Computed values

TiSi2-type Al$_2$Ru, carbon-for-aluminum substitution, optimal growth conditions for forming the defect
functional: r²SCAN with HSE06 band edges
remark: further charges may be stable
formation energy E$_f$ of the defect with charge +1 for a Fermi level at the top of the valence band: 4.05 eV
formation energy E$_f$ of the defect with charge -1 for a Fermi level at the top of the valence band: 3.92 eV
formation energy E$_f$ of the defect with charge -2 for a Fermi level at the top of the valence band: 4.29 eV
formation energy E$_f$ of the defect with charge -3 for a Fermi level at the top of the valence band: 5.17 eV